DFT results

crystal & symmetry & system & functional & OH adsorption energy (HSE06) [eV] \\
\hline
NiTiTeO₆(0001) surface & P312 & slab: large & the study of adsorption in HSE06 (starting from r²SCAN's structures) & 1.61 \\